First-principles data

With r²SCAN+rVV10, we obtain for a Cl atom (bonded to 2 Zn of the surface) of reacted HCl (split into Cl (on Zn) and H (on O)) on fluorinated wurtzite ZnO(10-10), with 11.9 F per nm² (coverage 0.75 per nm²) (remark: the surface is metastable, as it has a lower form; other products may be lower) a shortest bond length Cl-Zn (to the surface) of 2.28 Å, a longest bond length Cl-Zn (to the surface) of 2.33 Å and a height above the adsorbate-free surface's top heavy atom of 0.4 Å.